Calculated properties

SevenNet-0 (machine-learned potential) run on PtNi7Si4 (Pmm2, no. 25) (remark: without LO-TO splitting) finished: highest Γ-point phonon frequency = 421 cm⁻¹
PBE+D3(BJ) run on AuSO3 (P21/m, no. 11) finished: formation energy per atom = -0.4 eV per atom
PW91 run on B2 AuZn finished: average DOS within approximately ±0.2 eV of the Fermi level = 0.230 states/eV per atom, avg. Fermi velocity vF = 14.95 10⁵ m/s
mBJ run on Pb2ZrTiO6 (P4/mmm) finished: computed energy gap = 2.4 eV